First-principles data

Calculations on a (1 0 0)-oriented surface of tetragonal YbRu₂Si₂ (I4/mmm) (film 8.3 angstroms in thickness) with r2SCAN meta-GGA (remark: doubtful) yield a density of states within about 0.2 eV of the Fermi level of 1.655 states/eV per atom.

Calculations on a neutral S antisite on the As site (site 1 of 2) in orthorhombic Sc₄As₃S (Cmmm) (32-atom supercell, elemental reference states) with r2SCAN meta-GGA yield a defect formation energy of -1.04 eV.

Calculations on a (0 0 1)-oriented surface of monoclinic RhSnTe (P2₁/c) (film 12.0 angstroms in thickness) with PET-OMAD-S+D3(BJ) (machine-learned potential) yield a surface energy of 1.32 J/m2.

Calculations on Pb replacing Sb in tetragonal ordered LaNi₂Sb₀.₅As₁.₅ (P-4m2) (on 1 of 4 sublattice sites) with r2SCAN meta-GGA yield a density of states within about 0.4 eV of the Fermi level of 0.538 states/eV per atom.

With PET-OMAD-S (machine-learned potential), we obtain for a (1 0 0)-oriented surface of monoclinic Ba₂SbSnP (P2₁/m) (film 22.1 angstroms in thickness) a surface energy of 0.24 J/m2.

Calculations on Pb replacing Au in hexagonal NbAu₂ (P6/mmm) (on 1 of 18 sublattice sites) with r2SCAN meta-GGA yield a lattice constant a of 4.675 Å, a lattice constant c of 2.781 Å, a mean distance from the doped site to its 11 nearest neighbours of 2.958 Å and a change in volume per atom of 1.952 %.

Calculations on a (1 1 0)-oriented surface of monoclinic BaTiS₄ (C2/c) (film 12.7 angstroms in thickness) with MGGAC yield an electron affinity of 3.48 eV.

With r2SCAN-L, we obtain for cubic ScNbRuRh (F-43m) a density of states within about 0.2 eV of the Fermi level of 0.839 states/eV per atom and a mean Fermi velocity of 3.129 10⁵ m/s.

Calculations on the neutral Y vacancy in hexagonal YScB₄ (P6/mmm) (24-atom supercell, elemental reference states) with TM (remark: doubtful: it includes the strain energy of another functional's geometry) yield a defect formation energy of 4.69 eV.

Calculations on the neutral Ge vacancy in monoclinic Sc₄GeS₂ (P2₁/m) (28-atom supercell, elemental reference states) with HSE06 hybrid DFT (remark: doubtful: it includes the strain energy of another functional's geometry) yield a defect formation energy of 2.90 eV.

With HSE06 hybrid DFT, we obtain for O replacing F (6-fold site) in tetragonal Cs₂NaAuF₆ (I4/mmm) (on 1 of 18 sublattice sites) (remark: doubtful) a theoretical widest gap near the Fermi level of 2.790 eV.

Calculations on a (1 0 0)-oriented surface of monoclinic Tl₃SeF (P2₁/m) (film 15.2 angstroms in thickness) with LAK yield an electron affinity of 2.99 eV.